Calculations on Mg3ZnO4 (#221) (ε_biax = +2% in the (001) plane) with PBE yield a strain energy per atom of 5.959 meV per atom and an average in-plane stress (σ_xx + σ_yy)/2 (tensile > 0) of 4.897 GPa.
Calculations on TiSiN2O (#9) with SevenNet-0 (machine-learned potential) yield a V/N of 14 Å^3/atom.
Calculations on BiCrS2Br2 (Pmm2) (+2.4% uniaxial strain along [010]) with rev-vdW-DF2 yield a distance from bromine to the furthest atom in its first coordination sphere of 2.911 Å and a mean strain normal to the load axis of -1.108 %.
With MACE-MPA-0 (machine-learned potential), we obtain for FeB-type YNi (Pnma) (-1.6% biaxial strain in the (001) plane) a strain energy per atom of 3.345 meV per atom and an average in-plane stress (σ_xx + σ_yy)/2 (tensile > 0) of -1.686 GPa.
With PBEsol+D3, we obtain for InGa3Se4 (P3m1) (-1.5% biaxial strain in the (0001) plane) an electron band mass of 0.10 m_0.
Calculations on Co2AgPd (#10) (+1% strain applied along the [001] axis) with revPBE yield a magnetic moment of 0.9 μB/atom.
Calculations on PbSiC2 (Pmm2) (at 2 GPa) with LDA yield a density of electronic states g(E) within roughly 0.2 eV on either side of the Fermi level of 0.314 states/eV per atom and an average Fermi velocity of 7.941 10⁵ m/s.
Calculations on a 2D sheet of In3GaTe4 (both in-plane lattice constants changed by -3%) with HSE06 (remark: doubtful) yield a conduction band minimum below the vacuum level of 3.6 eV.
Calculations on Li4GeCO6 (#5) with PBEsol yield a V/N of 10 Å^3/atom.
With PBE+D3(BJ), we obtain for MoWS2Te2 (#187) (ε_biax = +0.75% in the (0001) plane) a V/N of 21 Å^3/atom.
With PBEsol, we obtain for Mn2FePtZn4 (#47) (+2% strain applied along the [100] axis) a V/N of 13 Å^3/atom.
With PET-OMat-S (machine-learned potential), we obtain for SnGeSeTe (#123) a lowest zone-center optical phonon frequency (negative if imaginary) of -123.0 1/cm.